Within r²SCAN, VNiSi2 (space group Pnma) is found to have a ΔE_f of -0.47 eV atom⁻¹.
Within r2SCAN+rVV10, RuSbTe4 (space group Pca21) is found to have a ΔE_f of -0.19 eV atom⁻¹.
Within r2SCAN+rVV10, PdC (space group No. 147) is found to have a ΔE_f of 0.07 eV atom⁻¹.
Within r²SCAN, Nb₇C₂ (space group No. 2) is found to have a ΔE_f of -0.36 eV atom⁻¹.
Cr₈Sc₈HgF₄₈ (space group No. 216) was studied in r2SCAN+U, where its ΔE_f equals -3.57 eV atom⁻¹.
Within r2SCAN+rVV10, CaC₂As₂ (space group No. 6) is found to have a ΔE_f of -0.49 eV atom⁻¹.
Within r²SCAN, Y2Mn2O3S2 (space group I-4m2) is found to have a ΔE_f of -2.56 eV atom⁻¹.
In₂GeSe₂ (space group No. 164) was studied in r2SCAN+rVV10, where its ΔE_f equals -0.52 eV atom⁻¹.
Within r²SCAN, ZnCu₂O₂ (space group No. 33) is found to have a ΔE_f of -0.88 eV atom⁻¹.
Within r2SCAN+U, PrEuTiO4 (space group Cc) is found to have a ΔE_f of -3.38 eV atom⁻¹.
Ga₂In₃Cu₃P₂S₆ (space group No. 121) was studied in r2SCAN+rVV10, where its ΔE_f equals -0.59 eV atom⁻¹.
Within r²SCAN, Mo₄Al₆La₁₀Sr₂Ba₃O₃₅ (space group No. 71) is found to have a ΔE_f of -3.21 eV atom⁻¹.
Within r²SCAN, La₃SrSbSe₄ (space group No. 62) is found to have a ΔE_f of -2.07 eV atom⁻¹.
LiBa3Sc2InAs2O5 (space group I-4m2) was studied in r²SCAN, where its ΔE_f equals -2.60 eV atom⁻¹.
Within r2SCANh, BeB₂C₂ (space group No. 6) is found to have a ΔE_f of -0.14 eV atom⁻¹.
Mg2Ga2PN5 (space group Pc) was studied in r2SCAN+rVV10, where its ΔE_f equals -0.98 eV atom⁻¹.
Ag5H2F12 (space group P21/c) was studied in r²SCAN, where its ΔE_f equals -1.38 eV atom⁻¹.
Within r2SCAN+rVV10, Al₂FeZnTe₆ (space group No. 1) is found to have a ΔE_f of -0.32 eV atom⁻¹.
Within r2SCAN+rVV10, ZrO₇N₂ (space group No. 33) is found to have a ΔE_f of -1.27 eV atom⁻¹.
Ca₂Bi₂P₃O₁₂Cl (space group No. 1) was studied in r²SCAN, where its ΔE_f equals -2.47 eV atom⁻¹.
HoLiGe (space group No. 189) was studied in r²SCAN, where its ΔE_f equals -0.82 eV atom⁻¹.
Within r²SCAN, SnLu₆Sr₆Rb₈Te₇O₄₂ (space group No. 148) is found to have a ΔE_f of -2.37 eV atom⁻¹.
Pt₂MnAsF₃ (space group No. 7) was studied in r2SCAN+rVV10, where its ΔE_f equals -1.68 eV atom⁻¹.
InCoTeO₅ (space group No. 14) was studied in r2SCAN+U+rVV10, where its ΔE_f equals -1.36 eV atom⁻¹.